Simulation summary

[DFT-r2SCAN] Ti3Ni5 (Amm2) (remark: doubtful: it includes the strain energy of another functional's geometry): E_form = -0.34 eV per atom
[r²SCAN+rVV10] Pt2FeW (P4/mmm) (remark: doubtful: it includes the strain energy of another functional's geometry): E_form = -0.28 eV per atom
[r²SCAN+SOC] GaInBP3 (Imm2), neutral interstitial In (In_i), 30-atom supercell, referenced to the pure elements (remark: doubtful: it includes the strain energy of another functional's geometry): E_f = 1.60 eV
[DFT-r2SCAN] GaAl2Mn3Sc6C3 (C2/m): DOS within ~0.4 eV of EF = 0.365 states/eV per atom, E_mix (ref. Sc2MnGaC and Sc2MnAlC, both P4/mmm) = -0.761 meV/atom
[DFT-HSE06] rock-salt TaC (Fm-3m), Y substitutional on Ta (Y_Ta), 1 in every 16 substituted: DOS within ~0.4 eV of EF = 0.273 states/eV per atom
[DFT-r2SCAN] InLaSr2Te4 (P2/m), neutral In vacancy (V_In), supercell of 32 atoms: avg. 1NN radial relaxation around the defect (+ outward, − inward) = 0.026 angstrom, maximum host-atom displacement Δr_max = 0.070 angstrom
[DFT-r2SCAN] Ga2ZrMg (P4/mmm), neutral antisite Zr on the Mg sublattice (Zr_Mg), 32-atom supercell, referenced to the pure elements: E_f = 0.21 eV
[DFT-r2SCAN] ordered RhAs0.5Sb0.5 (P21/c), (001) facet, 8.7-Å-thick slab: DOS within ~0.2 eV of EF = 0.620 states/eV per atom
[HSE06+D3] SeO2 (Pmc21) (remark: doubtful: two programs disagree under rev-vdW-DF2): c = 7.806 angstrom, mean nearest-neighbour distance = 1.676 angstrom, average bond length from Se to its 3 closest atoms = 1.733 angstrom
[DFT-r2SCAN] β-HgB4O7, Ga substitutional on Hg (Ga_Hg), 1 in every 4 substituted (remark: doubtful: two programs disagree under PBEsol): largest single-site spin moment (m_max) = 0.259 μ_B
[DFT-r2SCAN] Ti3W2Hf3Si8 (Pm): DOS within ~0.4 eV of EF = 0.483 states/eV per atom
[DFT-r2SCAN] YMg6Ca2 (P6/mmm): computed band gap Eg = 0.00 eV
[DFT (LDA)] Ir2NbTiY (I-4m2), (100) facet, 8.6-Å-thick slab: workfunction = 4.25 eV
[r²SCAN+D4] NaCsTe (P4/nmm), (100) facet, 10.5-Å-thick slab: computed band gap Eg = 2.34 eV
[DFT-HSE06] Ge3Sb2SeTe5 (P1), Bi substitutional on Ge (Bi_Ge) (site 2 of 3), 1 in every 9 substituted (remark: doubtful: it includes the strain energy of another functional's geometry): substitution energy = -0.06 eV
[EAM (force field)] Pd2Pt3Fe4 (C2/m) (remark: without LO-TO splitting): top zone-centre optical mode = 240 cm⁻¹